Simulation summary

We ran hybrid DFT (HSE06) on a Mn-on-Hf substitution (Mn<sub>Hf</sub>) in hafnon (HfO<sub>4</sub>Si) (total magnetization (μB): 4 for q = +1, 3 for q = 0) (remark: the spin is unsure) and found that its mass-weighted lattice relaxation ΔQ between the +1 and 0 charge states is 2.45 amu^½ Å and its maximum atomic displacement between charge states +1 and 0 is 0.13 Å. When a Tc-on-Zr substitution (Tc<sub>Zr</sub>) in monoclinic O<sub>2</sub>Zr (total magnetization (μB): 3 for q = 0, 2 for q = -1) is calculated with DD-r2SCAN, the mass-weighted lattice relaxation ΔQ between the 0 and -1 charge states is 1.26 amu^½ Å and the maximum atomic displacement between charge states 0 and -1 is 0.13 Å. We ran DFT (r2SCAN) on an O monovacancy paired with a N-on-O substitution (V<sub>O</sub>–N<sub>O</sub>) in monoclinic HfO<sub>2</sub> (space group P2<sub>1</sub>/c, monoclinic) (first O site 4-coordinate by Hf, mean 2.20 Å, second O site 4-coordinate by Hf, mean 2.20 Å, spin-only moments 0 μB (charge -1) and 1 μB (charge -2), charge -2 in a higher-lying local minimum) (remark: the pair isn't bound at some charges; one charge would lose its carrier to a band) and found that its mass-weighted lattice relaxation ΔQ between the -1 and -2 charge states is 2.04 amu^½ Å and its maximum atomic displacement between charge states -1 and -2 is 0.10 Å. When O on C's site next to interstitial H in 4H-SiC (space group P63mc) (on the quasi-cubic site of C, net spin 1 μB at charge 0 and 0 μB at charge -1, in a metastable form at charge 0) is calculated with DD-r2SCAN, the mass-weighted lattice relaxation ΔQ between the 0 and -1 charge states is 5.47 amu^½ Å and the maximum atomic displacement between charge states 0 and -1 is 0.95 Å. When interstitial H paired with a Ca-on-Al substitution (H<sub>i</sub>–Ca<sub>Al</sub>) in AlN (total magnetic moment 0 μB for q = 0 and 1 μB for q = -1, metastable configuration at q = -1) is calculated with DFT (r2SCAN) (remark: one charge is never the lowest (negative U)), the mass-weighted lattice relaxation ΔQ between the 0 and -1 charge states is 1.67 amu^½ Å and the maximum atomic displacement between charge states 0 and -1 is 0.65 Å. When a Fe-on-Ge substitution (Fe<sub>Ge</sub>) in argutite (GeO<sub>2</sub>) (total magnetic moment 4 μB for q = 0 and 5 μB for q = -1, metastable configuration at q = 0) is calculated with hybrid DFT (HSE06), the mass-weighted lattice relaxation ΔQ between the 0 and -1 charge states is 1.24 amu^½ Å and the maximum atomic displacement between charge states 0 and -1 is 0.10 Å. We ran DD-r2SCAN on a Sr-on-Ga substitution (Sr<sub>Ga</sub>) in beta-Ga<sub>2</sub>O<sub>3</sub> (Ga site in a shell of 6 O, mean radius 2.00 Å, charge states +1 and 0 with net moments of 2 μB and 1 μB respectively, the 0 state being metastable) (remark: the same atoms are lower as another defect) and found that its mass-weighted lattice relaxation ΔQ between the +1 and 0 charge states is 2.87 amu^½ Å and its maximum atomic displacement between charge states +1 and 0 is 0.22 Å. When Sc on Hf's site next to interstitial H in HfZrO4 (space group Pc) (net spin 1 μB at charge +1 and 0 μB at charge 0, in a metastable form at charge +1) is calculated with hybrid DFT (HSE06), the mass-weighted lattice relaxation ΔQ between the +1 and 0 charge states is 2.69 amu^½ Å and the maximum atomic displacement between charge states +1 and 0 is 0.18 Å.